First-principles data

Al2SbAs in P-4m2; DFT (PBE); cell parameter a: 4.231 Å; lattice parameter c: 5.981 Å